Simulation summary

Ru solutes at the symmetric Σ3 (111)[1-10] tilt boundary in bcc Mo, replacing Mo, 5.82 solute atoms per nm² by LAK + Landauer transport (remark: the same calculation in r2SCAN missed its lab check on pure metals' clean boundaries; may not be converged) => specific resistance added to the clean boundary's 0.553 fΩ m², specific resistance 1.36 fΩ m², mean electron reflection probability 61.3 %, Landauer conductance per area 0.4505 ×10¹⁵ S/m²